| formula | symmetry | case | functional | remark | result |
|---|---|---|---|---|---|
| Zr4Zn2In5 | P2/m | - | DFT-r2SCAN | - | modulus of rigidity 59 GPa; modulus of elasticity 147 GPa |
| VGe2/Si(110) Schottky contact | - | - | r2SCAN with HSE06 band edges | - | ΦBn 0.333 eV; ΦBp 0.786 eV |
| NaCa4B3N6 | Im-3m | - | DFT-r2SCAN | - | bulk elastic modulus 90 GPa |
| Ir2Si(100)/In4Se3(100) interface | - | - | r2SCAN+rVV10 | this method failed a lab check: work of separation | work of separation (WoS) 2.59 J/m2 |
| P2/c LuTaO4(010) on P-3m1 TiS2(0001) | - | - | r2SCAN+rVV10 | - | work of separation (WoS) 0.256 J/m2; shortest film–substrate distance 2.94 Å; interfacial dipole energy -0.0660 eV |
| GeAsSe(001) grown on orthorhombic BiVO4(010) | - | - | r2SCAN+rVV10 with HSE06 band edges | - | valence band lineup (GeAsSe measured from BiVO4) 1.69 eV; conduction band lineup (GeAsSe measured from BiVO4) 0.418 eV |
| Pnma YAlO3(001) on P3221 SiO2(10-10) | - | - | r2SCAN+rVV10 | - | shortest film–substrate distance 1.61 Å |
| FeCo(110)/Mg(0001) interface | - | - | r2SCAN+rVV10 | - | work of separation (WoS) 2.63 J/m2; shortest film–substrate distance 2.50 Å; contact potential 1.31 eV |
| ScSi3 on a ZrO2 substrate | - | - | DFT-r2SCAN | a learned potential made the glass | vacuum work function of the separated metal slab 3.29 eV; W_sep (unrelaxed) 2.35 J/m2 |
| SrBi2Nb2O9 | Cmc21 | (011) facet | DFT-r2SCAN | perhaps lowered by a distortion | surface energy per unit area 0.95 J/m2 |
| NbPd3(112)/Mg(0001) interface | - | - | r2SCAN+rVV10 | - | work of separation (WoS) 2.69 J/m2; shortest film–substrate distance 2.49 Å; contact potential 1.14 eV |
| BaCu2Ge | Pmmn | - | DFT-r2SCAN | - | formation energy per atom -0.30 eV per atom |
| FeGa3 | P42/mnm | (112) facet, without spin polarization | DFT-r2SCAN | - | surface energy per unit area 1.57 J/m2 |
| P4/mmm FePt(001) on P-3m1 Sm2O2Se(01-11) | - | - | r2SCAN+rVV10 | - | shortest film–substrate distance 2.15 Å; interfacial dipole energy 1.48 eV |
| Fddd Sc2Se3(001) on I-42d CuGaS2(110) | - | - | r2SCAN+rVV10 | - | work of separation (WoS) 1.17 J/m2; shortest film–substrate distance 2.40 Å; interfacial dipole energy -0.491 eV |
| Pnma Pt2Ge3(100) on Pm-3n Cr3Si(110) | - | - | r2SCAN+rVV10 | - | work of separation (WoS) 4.60 J/m2; shortest film–substrate distance 2.42 Å; contact potential 0.505 eV |